DFT results

α-cristobalite SiO₂(101) with a single-silanol density of 4.9 nm⁻², band of the O-H stretch of hydrogen-bonded OH bonded to Si (one mode per cell) at the reacting site after the step O-HfI3* + NH3 → O-HfI2(NH2)* + HI (earlier: HfI4 binds at O-H and loses I as HI), cell area 1.6 nm²; r²SCAN+rVV10 (remark: such values missed their lab check in r2SCAN+rVV10; the product may have lower forms; rough for a hydrogen-bonded group); ν_anh (Morse estimate): 2841 cm⁻¹